Simulation summary

osbornite (titanium(III) nitride), boron on the nitrogen site (B_N)
functional: r²SCAN
remark: not checked against measurements
V_rel: 3.2 Å^3
strain derivative of the formation energy under tensile biaxial strain in the (001) plane: -92 meV/%
strain derivative of the defect formation energy under uniaxial tension along [100]: -38 meV/%

the aqueous conversion of [MnF5]²⁻ (square pyramidal, quintet) to [MnF5(H2O)]²⁻ (octahedral, quintet), balanced by liquid water
functional: ωB97M-V/SMD//B3LYP-D4 with no outer waters
remark: not checked against measurements
standard Gibbs free energy change at 25 °C: 5.4 kJ mol⁻¹

gallium zinc oxide (amorphous, 2 Ga per 1 Zn), Zn atom (neighbours O at 1.92, 1.96, 1.97 and 1.99 Å; H at 1.77 Å; nearest metal Ga at 2.91 Å; 1.77 Å from the defect) at an O vacancy holding two H (charge +1; as two H on metals; the missing O was bonded to 2 Ga and 2 Zn; nearest metals Ga at 2.2 Å, Zn at 2.4 Å, Ga at 2.4 Å, Zn at 2.6 Å and Ga at 3.6 Å)
functional: LAK on r2SCAN geometries
remark: a learned potential made the glass; this form is never the stable one in HSE06
s-projected atomic spin population (PAW sphere): -0.009 electrons
p-orbital spin population in the atom's PAW sphere: -0.001 electrons
nd↑ − nd↓ in the atom's PAW sphere: 0.077 electrons

single gas-phase pair of neutral Mo and Pd atoms, lowest electronic state found, classical scattering by the repulsive part of the potential, by centre-of-mass energy
functional: scalar-relativistic LDA
remark: not checked against measurements
diffusion cross section at 100 eV: 4.55 Å²
diffusion cross section at 300 eV: 3.03 Å²
diffusion cross section at 1000 eV: 1.79 Å²
diffusion cross section at 3000 eV: 0.966 Å²

Al(N(CH₃)₂)2F/γ-TiAl(110) (Al-terminated)
functional: RPBE//rev-vdW-DF2
remark: the same calculation in rev-vdW-DF2 missed its lab check on binding energies
free energy of adsorption with harmonic vibrational contributions at 200 °C and 10 Pa: 0.01 eV
free energy of adsorption with harmonic vibrational contributions at 300 °C and 10 Pa: 0.33 eV
free energy of adsorption with harmonic vibrational contributions at 400 °C and 10 Pa: 0.65 eV

the reaction Ta(CH3)* + H* → Ta* + CH4* on N-terminated ε-TaN(10-11)
functional: r2SCAN+rVV10//rev-vdW-DF2
remark: the same calculation in rev-vdW-DF2 missed its lab check; the saddle is only one stage's, and another may be higher; DFT didn't follow the whole path
activation energy relative to the separately adsorbed reactants: 1.79 eV

the gas-phase dissociative ionization e⁻ + BCpCl2 → BCl2 + Cp⁺ + 2 e⁻
functional: PBE0-D3(BJ)//ωB97X-D3(BJ)
remark: not checked against measurements
0 K thermochemical threshold energy: 11.76 eV

the reaction CHNH* → CNH* + H* on Ni(111)
functional: harmonic transition-state theory on RPBE//rev-vdW-DF2
log10(kf/s⁻¹) at 200 °C: 8.5
log10(kf/s⁻¹) at 300 °C: 9.5
log10(kf/s⁻¹) at 400 °C: 10.2
log10 of the reverse rate coefficient in s⁻¹ per surface site at 300 °C, for unit coverages of the reacting species: 4.2

near-interface As dangling bond with two As-Ga back bonds in Al₂O₃/As-terminated GaAs(001), 0.7 Å into the GaAs from interface 1, the upper As-terminated (001) face of GaAs against Al2O3, total charge +1, reaction: As-H + H on an anion → bare As + H2
functional: HSE
remark: one path at one site in one model; the bonds that change differ from those named; not checked against measurements
forward activation energy: 0.21 eV
ETS − EFS: 2.08 eV
ΔE_rxn: -1.87 eV

one Ir atom on free-standing graphene with a six-atom hole (one ring) whose 6 rim atoms each carry one F
functional: HSE06+rVV10 on r2SCAN+rVV10 geometries
remark: not checked against measurements; a trap on the path costs more to leave; the highest hop lies on one face, not in the crossing
penetration barrier through the sheet from the landing site: 1.90 eV

M-phase (P21/c) HfO₂ (111) film with 5 layers of metal ions and vacuum on both sides, with 3 H2O taken up on each face per 49 Å² cell
functional: r2SCAN on r2SCAN+rVV10 geometries
remark: not checked against measurements; sensitive to the arrangement of H
absolute vacuum-level difference between the two surfaces: 0.00 eV

reaction Ta((CH3)3CN)(N(CH3)2)3(g) + 3 AlH3(N(CH3)3)(g) → Al3Ta(s) + (CH3)3CNH2(g) + 3 N(CH3)3(g) + 3 CH3NCH2(g) + 5 H2(g)
functional: rev-vdW-DF2
remark: this method missed its lab check, putting depositions too far uphill
ZPE-uncorrected reaction energy (electronic energies only): 2.96 eV
Gibbs reaction energy at 200 °C, all gases at 1 bar each: -2.55 eV
Gibbs reaction energy at 300 °C, all gases at 1 bar each: -3.59 eV
Gibbs reaction energy at 400 °C, all gases at 1 bar each: -4.63 eV